Simulation summary

At the DFT-PBEsol level, a neutral copper vacancy in hexagonal LaNi4Cu (P-6m2) (36-atom cell) shows an electronic density of states near the Fermi level (within about 0.4 eV) of 1.037 states/eV per atom, a spin polarization ratio near the Fermi energy of -15.10 % and a max. atomic spin moment ms of 0.171 Bohr magnetons. According to DFT-PBEsol, Cu substituting for Co (16-fold site) in HfCo5 (F-43m) (1 in 20) has a substitution energy of 0.06 eV. According to DFT-PBEsol, selenium-site antimony in tetragonal MgBeSe2 (I-42d) (1 in 16) has a net μ_spin per cell of 0.999 Bohr magnetons and a max. atomic spin moment ms of 0.256 Bohr magnetons. At the N12 level, Ga5N4As (R3m) shows an electronic density of states near the Fermi level (within about 0.4 eV) of 0.094 states/eV per atom.